Au<sub>4</sub>Pd<sub>4</sub>Ta (I4/mmm) by r2SCAN => Ta 5d partial density of states at the Fermi level per eV per Ta atom 0.89, Pd 4d partial density of states at the Fermi level per eV per Pd atom 0.15, Au 5d partial density of states at the Fermi level per eV per Au atom 0.084
Ba<sub>4</sub>As<sub>2</sub>Te (I4<sub>1</sub>/amd) by r2SCAN+rVV10 => E<sub>form</sub> -1.49 eV/atom